Calculations on the (110) surface of TaTiRu2 [P4/mmm] (4.3 Å film) with PW91 (remark: doubtful) yield a DOS near E_F (about ±0.2 eV) of 0.800 states/eV per atom. Calculations on tetragonal barium iron niobate [P4/mmm, #123] with DFT-PBEsol (remark: not the ground state) yield a DOS near E_F (about ±0.4 eV) of 0.229 states/eV per atom, a spin polarisation in the vicinity of the Fermi level of -38.38 % and a largest atomic spin magnetic moment of 3.299 μB.